According to r2SCAN+rVV10 with HSE06 band edges, fluorine incorporated on the selenium sublattice in rhombohedral CdInPSe (R3m, No. 160) (defect formation energy minimized over growth conditions) (remark: further charges may be stable) has a defect formation energy at mid-gap of 0.69 eV.
According to r2SCAN with HSE06 band edges, magnesium incorporated on the gallium sublattice in tetragonal Ga2SiSe (I-42d, No. 122) (defect formation energy minimized over growth conditions) has a defect formation energy at mid-gap of 1.67 eV.
According to r2SCAN+rVV10 with HSE06 band edges, a hydrogen interstitial defect in rock-salt lead(II) selenide (defect formation energy minimized over growth conditions) (remark: further charges may be stable) has a defect formation energy at mid-gap of 1.71 eV.
At the r2SCAN with HSE06 band edges level, Al on Mg's site in Sr2MgH6 (P-3m1) (in equilibrium with the phases into which the crystal would decompose) shows a defect formation energy at mid-gap of -0.02 eV.